{"formula": "Sb_Si in the vicinity of the SiO2/Si3N4 heterointerface", "case": "1.3 Å from interface 2 in a-SiO2, coordinated by 1 N and 3 O", "xc": "TASK", "remark": "one site in one model; shallow levels aren't counted", "equilibrium charge state for E_F = E_VBM of a-Si3N4 [e]": 0.00, "stable defect charge for the Fermi level at the bottom of the conduction band of amorphous Si3N4 [e]": -1}